DFT results

SnO2 (P42/mnm) with Mo on 2.08% of the Sn sites (5.7×10²⁰ cm⁻³) (periodic array of neutral dopants, at the undoped r2SCAN lattice, no spin-orbit coupling) was studied in r2SCAN (remark: not checked against measurements; dopant states pin the Fermi level, so the carrier count is an estimate), where its proportion of the CBM wavefunction residing on Mo equals 0.5 % and its E$_c$(minority spin) − E$_c$(majority spin) equals 0.005 eV.
β-phase Ga$_2$O$_3$ (C2/m) doped on Ga sites to Mo/(Mo + Ga) = 2.5 at.% (9.5×10²⁰ Mo atoms/cm³) (periodic array of neutral dopants, site beside 6 O, at the undoped r2SCAN lattice, no spin-orbit coupling) was studied in TASK on r²SCAN geometries (remark: not checked against measurements), where its proportion of the CBM wavefunction residing on Mo equals 0.5 % and its E$_c$(minority spin) − E$_c$(majority spin) equals 0.026 eV.
hexagonal ZnO (P63mc) with Mo substituting for 2.78% of the Zn atoms (1.2×10²¹ cm⁻³) (periodic array of neutral dopants, at the undoped r2SCAN lattice, site symmetry 3m, no spin-orbit coupling) was studied in LAK on r²SCAN geometries (remark: not checked against measurements), where its proportion of the CBM wavefunction residing on Mo equals 1.7 % and its E$_c$(minority spin) − E$_c$(majority spin) equals 0.029 eV.
Mo-substituted SnO$_2$ (P42/mnm, Sn-site dopant fraction x = 6.25%, N_Mo = 1.7×10²¹ cm⁻³) (periodic array of neutral dopants, at the undoped r2SCAN lattice, no spin-orbit coupling) was studied in HSE06 on r²SCAN geometries (remark: not checked against measurements), where its proportion of the CBM wavefunction residing on Mo equals 1.2 % and its E$_c$(minority spin) − E$_c$(majority spin) equals 0.019 eV.